YTaGe [P4/nmm]
functional: LDA
density: 9.49 g/cm³
energy above competing phases: 8 meV/atom
states at Fermi level: 0.92 per eV per atom

Ag₈Ta₃Nb₄AsO₂₄ [I4/mmm]
functional: HSE06
calculated band gap with spin-orbit coupling: 2.70 eV
density: 7.70 g/cm³
energy above competing phases: 91 meV/atom

Cs₂Ag₁₂Te₇ [P3̄]
functional: G0W0 with spin-orbit coupling
calculated band gap: 0.9 eV

Cs₈Mg₃Cd(SeO₄)₈·24H₂O [P1̄]
functional: HSE06
calculated band gap with spin-orbit coupling: 6.10 eV

Hf₄VN₄ [I4/m], (100) face
functional: r2SCAN
surface energy: 2.0 J/m2

Pd3Te2 [Cmcm]
functional: r2SCAN+rVV10
volume: 20 Å³/atom

BaEr₂CoO₅ [Immm]
functional: r2SCAN+U
shear modulus: 75 GPa
Young's modulus: 192 GPa

LaGaSe₂ [Cmcm]
functional: r2SCAN
density: 5.51 g/cm³
energy above competing phases: 65 meV/atom
cohesive energy: 4.53 eV/atom
states at Fermi level: 0.14 per eV per atom